compound  space group  system  method  result
V$_3$P  Pm$\bar{3}$n  -  DFT-PBEsol  ΔH$_f$ -0.7 eV/atom
SnY$_2$CaO$_6$  R3  +3% biaxial strain parallel to (10$\bar{1}$0)  DFT (LDA)  theoretical energy gap 3.2 eV
NiCu$_3$Ru$_4$P$_4$  P$\bar{4}$3m  -  r²SCAN+rVV10  volume per atom 13 Å³ per atom
Au$_2$ZrMgSi$_2$  P$\bar{6}$m2  -  DFT-PBEsol  lowest zone-centre optic mode frequency (negative when imaginary) 82.44 1/cm
PdCaGeSi$_2$  I4mm  -  DFT-PBEsol  volume per atom 18 Å³ per atom
RbNa2TaSe4  I-42m  at 8 GPa  DFT-PBEsol  lowest zone-centre optic mode frequency (negative when imaginary) -47.29 1/cm; direction-averaged optical dielectric constant 5.821; direction-averaged n(0) 2.413; linear birefringence (e-ray index minus o-ray index) -0.066
MnPd2PtO6  Cmmm  +1.5% biaxial strain in the (001) plane, other dimensions held  DFT-r2SCAN  average nearest-neighbor distance 2.024 angstrom; d$_{min}$(O–first shell) 1.961 angstrom; longest O–neighbour distance in the first coordination sphere 2.145 angstrom
AlInMgTe$_4$  I$\bar{4}$  -  DFT-HSE06  theoretical energy gap 2.4 eV